Calculated properties

When rhombohedral MgFeO<sub>3</sub> in R-3, no. 148 is calculated with r2SCAN+U, the maximum spin moment within an atomic sphere is 3.89 Bohr magnetons. When RbBiIF3 in C2/m is calculated with HSE06, the calculated minimum vertical gap between the valence and conduction bands is 4.09 eV, the calculated fundamental gap including spin–orbit effects is 3.04 eV and the calculated minimum vertical band gap in the presence of SOC is 3.18 eV. When Li4Al3Ge3O12Cl in P-43n is calculated with r2SCAN, the rigidity modulus is 30.2 GPa, the Young's modulus (Y) is 76.5 GPa, the Poisson's ratio (μ) is 0.27, the theoretical density is 2.90 g/cm³, the bulk modulus (K) is 55.0 GPa and the universal anisotropy index A^U is 0.68. When monoclinic Rb<sub>2</sub>Li<sub>2</sub>RhO<sub>4</sub> in C2/m, no. 12 is calculated with r2SCAN, the energy above the ground-state hull is 5 meV atom⁻¹, the cohesion energy is 3.87 eV per atom and the theoretical density is 5.07 g/cm³. When orthorhombic Hf<sub>4</sub>Ni<sub>3</sub>Pt in Pmm2, no. 25 is calculated with r2SCAN, the ρλ along the worst axis is 19.2 ×10⁻¹⁶ Ω m². We ran r2SCAN+U on rhombohedral NiGa<sub>2</sub>O<sub>4</sub> in R3m, no. 160 and found that its linear pressure coefficient of E<sub>g</sub> is 18.8 meV/GPa, its calculated ∂E<sub>g</sub>/∂(ln V) is -3.77 eV, its calculated volume deformation potential of the minimum direct band gap is -4.08 eV, its normalized volume derivative of the magnetic moment, (V/M)(dM/dV) is 0.06 and its bulk modulus (K) is 201 GPa. When monoclinic MgCr<sub>2</sub>O<sub>7</sub> in P2<sub>1</sub>, no. 4 is calculated with r2SCAN, the m* of holes at 7° from the normal to (100) is 7.2 m_e, the b-axis hole mass m<sub>h</sub>,b is 7.3 m_e and the m<sub>h</sub> at 7° to [001] is 26 m_e. We ran r2SCAN+rVV10 on tetragonal Sr<sub>2</sub>CoRhSi<sub>2</sub> in P-4m2, no. 115 and found that its bulk modulus B is 42 GPa. We ran r2SCAN on cubic Hf<sub>2</sub>Ir in Fd-3m, no. 227 and found that its average net Bader charge per Hf atom is 1.29 e and its average net Bader charge per Ir atom is -2.59 e. We ran r2SCAN on Ni6Pd5Pt in Immm and found that its density of states at the Fermi level is 1.23 per eV per atom. We ran r2SCAN on TaAlB4 in Immm and found that its interband ε<sub>2</sub> at 0.5 eV is 34, its interband ε<sub>2</sub> at 0.75 eV is 33, its interband ε<sub>2</sub> at 1 eV is 29, its interband ε<sub>2</sub> at 1.25 eV is 25, its interband ε<sub>2</sub> at 1.5 eV is 22 and its interband ε<sub>2</sub> at 2 eV is 17. When triclinic NaScBr<sub>3</sub> in P-1, no. 2 is calculated with r2SCAN+rVV10, the energy above the ground-state hull is 52 meV atom⁻¹, the cohesion energy is 3.70 eV per atom and the theoretical density is 3.83 g/cm³. We ran r2SCAN on orthorhombic Bi<sub>2</sub>MoO<sub>6</sub> in Cmce, no. 64 and found that its mean Bader atomic volume of bismuth is 18.0 Å^3, its mean Bader atomic volume of molybdenum is 8.4 Å^3 and its mean Bader atomic volume of oxygen is 12.6 Å^3. We ran r2SCAN on tetragonal CaLa<sub>2</sub>Sn<sub>9</sub> in P4/mmm, no. 123 and found that its density of states at the Fermi level is 0.56 per eV per atom. We ran r2SCAN on VPd6Ag5 in Cmmm and found that its V/N is 15.8 Å^3/atom. We ran r2SCAN on hexagonal Sc<sub>2</sub>Pd<sub>3</sub>Ag<sub>3</sub> in P6<sub>3</sub>/mmc, no. 194 and found that its average net Bader charge per Sc atom is 1.65 e, its average net Bader charge per Pd atom is -0.67 e and its average net Bader charge per Ag atom is -0.44 e.